Ag₃Sn₂Ge₃P₆ (#217), at 600 kelvin by r²SCAN → cubic anharmonicity of the forces at classical thermal amplitudes as a percentage of the harmonic term 24, % of heat-carrying phonon scattering from 4ph processes 23, 100 × κC/(κP + κC) 39
double perovskite Ba₂ScTaO₆ by HSE → high-frequency dielectric constant 4.28, refractive index n 2.07, birefringence magnitude 0.000, R (below Eg) 0.121, electronic polarizability volume 17.4 Å³ per formula unit
Ag2HgSnTe3S (Cm) by r2SCAN+rVV10 (remark: may be too low, without LO-TO splitting) → maximum phonon frequency 314 cm-1
MnGe (P213) by r²SCAN → mean onsite force constant of the manganese atoms 116 N/m, mean onsite force constant of the germanium atoms 112 N/m